LiSrAgSiS4 in I-4
functional: G₀W₀@r2SCAN (with r2SCAN's spin-orbit coupling added)
computed E$_{g}$^dir (G0W0+SOC): 3.56 eV
computed ΔE$_{g}$ (direct minus fundamental, SOC-corrected G0W0): 0.00 eV

Cd$_{3}$In$_{2}$S$_{6}$ (cadmium indium sulfide) in P3m1, #156
functional: G₀W₀@r2SCAN (with r2SCAN's spin-orbit coupling added)
computed E$_{g}$^dir (G0W0+SOC): 1.67 eV
computed ΔE$_{g}$ (direct minus fundamental, SOC-corrected G0W0): 0.00 eV

(NH$_{4}$)$_{2}$C$_{4}$O$_{6}$N$_{8}$·2H$_{2}$O in P$\bar{1}$, #2
functional: G₀W₀@r2SCAN
computed E$_{g}$^dir (G0W0+SOC): 3.88 eV
computed ΔE$_{g}$ (direct minus fundamental, SOC-corrected G0W0): 0.14 eV

La3Ag3Bi4 in I-43d
functional: G₀W₀@r2SCAN (with r2SCAN's spin-orbit coupling added)
computed E$_{g}$^dir (G0W0+SOC): 0.72 eV
computed ΔE$_{g}$ (direct minus fundamental, SOC-corrected G0W0): 0.19 eV

AgMg$_{2}$GaS$_{4}$ (silver magnesium gallium sulfide) in Pmn2$_{1}$, #31
functional: G₀W₀@r2SCAN (with r2SCAN's spin-orbit coupling added)
computed E$_{g}$^dir (G0W0+SOC): 3.90 eV
computed ΔE$_{g}$ (direct minus fundamental, SOC-corrected G0W0): 0.00 eV

Ba$_{2}$TaN$_{3}$ (barium tantalum nitride) in C2/c, #15
functional: G₀W₀@r2SCAN (with r2SCAN's spin-orbit coupling added)
computed E$_{g}$^dir (G0W0+SOC): 3.14 eV
computed ΔE$_{g}$ (direct minus fundamental, SOC-corrected G0W0): 0.00 eV

cubic SrTiO3 in Pm-3m
functional: G₀W₀@r2SCAN (with r2SCAN's spin-orbit coupling added)
computed E$_{g}$^dir (G0W0+SOC): 3.99 eV
computed ΔE$_{g}$ (direct minus fundamental, SOC-corrected G0W0): 0.37 eV

SnSrGeO$_{5}$ in C2/c, #15
functional: G₀W₀@r2SCAN (with r2SCAN's spin-orbit coupling added)
computed E$_{g}$^dir (G0W0+SOC): 5.17 eV
computed ΔE$_{g}$ (direct minus fundamental, SOC-corrected G0W0): 0.04 eV

Ba3Sr4O7 in Immm
functional: G₀W₀@r2SCAN (with r2SCAN's spin-orbit coupling added)
computed E$_{g}$^dir (G0W0+SOC): 4.47 eV
computed ΔE$_{g}$ (direct minus fundamental, SOC-corrected G0W0): 0.02 eV

Ba$_{2}$ZnAs$_{2}$ (barium zinc arsenide) in Ibam, #72
functional: G₀W₀@r2SCAN (with r2SCAN's spin-orbit coupling added)
computed E$_{g}$^dir (G0W0+SOC): 1.44 eV
computed ΔE$_{g}$ (direct minus fundamental, SOC-corrected G0W0): 0.12 eV

B3 AlP
functional: G₀W₀@r2SCAN
computed E$_{g}$^dir (G0W0+SOC): 4.48 eV
computed ΔE$_{g}$ (direct minus fundamental, SOC-corrected G0W0): 1.84 eV

Ba$_{4}$P$_{2}$O in Cmce, #64
functional: G₀W₀@r2SCAN (with r2SCAN's spin-orbit coupling added)
computed E$_{g}$^dir (G0W0+SOC): 1.85 eV
computed ΔE$_{g}$ (direct minus fundamental, SOC-corrected G0W0): 0.00 eV

Mg$_{3}$ZnSe$_{4}$ (magnesium zinc selenide) in Pmn2$_{1}$, #31
functional: G₀W₀@r2SCAN (with r2SCAN's spin-orbit coupling added)
computed E$_{g}$^dir (G0W0+SOC): 4.07 eV
computed ΔE$_{g}$ (direct minus fundamental, SOC-corrected G0W0): 0.00 eV

HgZn$_{2}$Te$_{3}$ (mercury zinc telluride) in Cc, #9
functional: G₀W₀@r2SCAN (with r2SCAN's spin-orbit coupling added)
computed E$_{g}$^dir (G0W0+SOC): 1.28 eV
computed ΔE$_{g}$ (direct minus fundamental, SOC-corrected G0W0): 0.00 eV

MgHgSe2 in P-4m2
functional: G₀W₀@r2SCAN (with r2SCAN's spin-orbit coupling added)
computed E$_{g}$^dir (G0W0+SOC): 1.75 eV
computed ΔE$_{g}$ (direct minus fundamental, SOC-corrected G0W0): 0.00 eV

CaAl$_{2}$As$_{2}$ (calcium aluminum arsenide) in R$\bar{3}$m, #166
functional: G₀W₀@r2SCAN (with r2SCAN's spin-orbit coupling added)
computed E$_{g}$^dir (G0W0+SOC): 1.87 eV
computed ΔE$_{g}$ (direct minus fundamental, SOC-corrected G0W0): 0.70 eV